First-principles data

Task: estimate the r²SCAN+rVV10 result for the reaction Ga(CH3)3(g) → Ga(CH3)2* + CH3* (dissociative adsorption; Ga(CH3)2 goes to the P atom and CH3 to the Ga atom) at two bonded surface atoms (bare Ga and bare P) on adsorbate-free GaP(110) (cell area 1.25 nm²) (remark: its k-points omit Γ, so the gap may be too wide).
Answer: calculated gap between the highest occupied and lowest unoccupied levels of the unreacted thin slab (surface states included) 1.87 eV and calculated energy gap of the thin slab including surface states with the products bound to the surface 1.86 eV

Q: What does LAK on r²SCAN geometries give for the 108 O atoms in amorphous In-Ga oxide (In:Ga = 1:1) (defect-free, quenched sample 1) (remark: such values missed their lab check; a learned potential made the glass)?
A: The overall mean magnitude of the ¹⁷O NMR quadrupolar coupling C_Q is 3.86 MHz, the magnitude of the ¹⁷O quadrupole coupling constant C_Q averaged over the 68 atoms with 3 metal nearest neighbors is 4.66 MHz and the magnitude of the ¹⁷O quadrupole coupling constant C_Q averaged over the 40 atoms with 4 metal nearest neighbors is 2.49 MHz.

Q: What does RPBE at r²SCAN's lattice give for N_i in monoclinic hafnium dioxide in P2_1/c (C1-symmetric defect at the 3-fold O site, q = 0)?
A: The d(N–O) at the defect is 1.415 Å.

Task: estimate the ωB97M-V/C-PCM//B3LYP-D4 result for the cleavage of the Si–Si bond in the Si cluster model SiH2(OH)-SiH3 by aqueous F⁻ (3 additional explicit water molecules, 1 M etchant, associative mechanism) (remark: this method missed its lab check).
Answer: maximum Gibbs energy rise from the reactants or any minimum to a later transition state at 25 °C 41.5 kJ mol⁻¹ and log10 of the Eyring rate constant per bond (s⁻¹) at 25 °C and 1 M etchant 5.5